Computed values

Formula & Space group & Theory & E$_{f}$ [eV per atom] \\
\hline
Sr$_{2}$AuAl & P2$_{1}$/m, monoclinic & r²SCAN & -0.51 \\
Hg & R-3m & r²SCAN & 0.00 \\